tetragonal rutile tin dioxide, (101) surface plane, 10.7 Å thick film; HSE06; mean nearest-neighbour distance: 2.017 Å; film thickness (nucleus to nucleus): 9.589 Å; minimum interatomic distance: 1.959 Å
orthorhombic Hf6Zr2CN7 in Pmmm, neutral vacant Hf site (site 1 of 4), 32-atom cell, chemical potentials of the pure elements; AM05 (remark: doubtful: it includes the strain energy of another functional's geometry); E_form: 3.14 eV
HfZrCN in P3m1, neutral Zr vacancy (next to 3 C and 3 N), 32-atom cell, from the pure elements; PBEsol; E_form: 7.11 eV
tetragonal CoPtNi2 in I4/mmm, (100) surface plane, 5.4 Å thick film; r2SCAN; magnetization M: 1.00 μB per atom
monoclinic IrPS3Se in C2/m, ultrathin sheet, 2L; rVV10; cleavage energy Ecl: 0.40 J/m2
tetragonal sodium borohydride in P42/nmc; HSE06; calculated largest energy gap near the Fermi level: 7.622 eV; calculated highest occupied to lowest unoccupied eigenvalue gap: 7.622 eV
monoclinic Ba3Zn4Ge2 in C2/m, (010) surface plane, 6.6 Å thick film; r2SCAN; calculated band gap Eg: 0.00 eV
Ti5Ru6As, film, in (001) orientation,, roughly 13 angstroms thick, using the ordered phase's crystallographic axes; HSE12s; near-Fermi-level density of states (DOS, window half-width ≈ 0.2 eV): 0.458 states/eV per atom